Simulation summary

With r²SCAN+rVV10, we obtain for antipolar orthorhombic (Pbca) HfO2 with Tb on 18.8% of the cation sites and compensating vacancies on 4.69% of the O sites (stress-free, one quasi-random Hf26Tb6O61 cell) (remark: not checked against measurements; the polar phase is strongly distorted; a more distorted form of the stress-free antipolar phase is lower) a ΔE relative to the polar Pca2_1 phase of 33.6 meV per formula unit.